Computed values

## TiVC2 (P4/mmm), (110) slab, 10.5-Å-thick slab
LDA results
theoretical band gap: 0.0 eV

## Sb4STe5 (P-1)
LDA results
theoretical band gap: 0.0 eV

## AgI (Fm-3m)
PBE0@PBE results
theoretical band gap: 2.2 eV
measured: AgI (phase not stated): band gap 2.8 eV (298 K)

## cubic diamond (C)
HSE06@PBE results
theoretical band gap: 5.2 eV
measured: band gap 5.5 eV (diamond, 300 K)